{"formula": "Pd2Te", "sg": "I4/mmm", "case": "(001) surface, 12.3 Å film", "xc": "DFT-HSE06", "density of states N(E) averaged over approximately E_F ± 0.2 eV [states/eV per atom]": 0.427}
{"formula": "NiIrSrSb2(100) slab", "sg": "P4/nmm", "case": "6.8 Å thick layer", "xc": "DFT-PBEsol", "electron work function [eV]": 3.8}
{"formula": "PtLa", "case": "(110) surface slab, approx. thickness 13 Å, Gd instead of the outermost La", "xc": "DFT-HSE06", "electron work function [eV]": 3.5}
{"formula": "Zn4Mg2Se5Te", "sg": "Cm", "xc": "OFR2", "remark": "doubtful: it includes the strain energy of another functional's geometry", "E_form [eV atom⁻¹]": -0.9}
{"formula": "Al4Ir3(0001) slab", "sg": "R-3m", "case": "20.2 Å thick layer", "xc": "r²SCAN+rVV10+SOC", "surface energy [J/m2]": 1.9}
{"formula": "Ta3ZrMg5", "sg": "Imm2", "xc": "HSEsol", "average volume per atom [Å³ per atom]": 20}
{"formula": "Na2GeHfSe4", "sg": "P2/m", "xc": "HSE12", "calculated largest energy gap near the Fermi level [eV]": 1.059, "calculated ε(lowest unoccupied) − ε(highest occupied) [eV]": 1.059}
{"formula": "Zn2MgS2Te(010) slab", "sg": "Imm2", "case": "10.2 Å thick layer", "xc": "DFT-PBEsol", "surface energy [J/m2]": 0.4}
{"formula": "CdSr2PAs(110) slab", "sg": "Cmc21", "case": "12.6 Å thick layer", "xc": "HISS+SOC", "remark": "doubtful: it includes the strain energy of another functional's geometry", "surface energy [J/m2]": 0.9}
{"formula": "Rh4YLa2Sb3", "sg": "P-4m2", "case": "neutral vacancy on the Rh sublattice (V_Rh) (site 2 of 3), 30-atom supercell, elemental reference states", "xc": "DFT-r2SCAN", "E_form [eV]": 0.9}
{"formula": "Pd2Co3Fe(10-10) slab", "sg": "P-3m1", "case": "4.5 Å thick layer", "xc": "PBEsol+DMFT", "largest paramagnetic-state d-shell local moment at long times [μ_B]": 2.604, "max. instantaneous d moment [μ_B]": 2.819}
{"formula": "GaCuZr", "sg": "Imm2", "case": "neutral vacancy on the Cu sublattice (V_Cu), 24-atom supercell", "xc": "rev-vdW-DF2", "density of states N(E) averaged over approximately E_F ± 0.4 eV [states/eV per atom]": 0.686}
{"formula": "Al3Ru2", "sg": "Fmmm", "xc": "PET-OMat-S (machine-learned potential)", "average volume per atom [Å³ per atom]": 14}
{"formula": "Al", "sg": "P4132", "case": "Ge on a lattice site (Ge_Al) (site 1 of 2), 1 out of 40", "xc": "r²SCAN+D3(BJ)-ATM", "substitution energy E_sub [eV]": 0.5}
{"formula": "AlAgZr(001) slab", "sg": "Cmcm", "case": "10.8 Å thick layer", "xc": "DFT-PBEsol", "electron work function [eV]": 4.0}
{"formula": "ordered BiSbS1.5Te1.5", "sg": "Pm", "xc": "rev-vdW-DF2", "average volume per atom [Å³ per atom]": 30}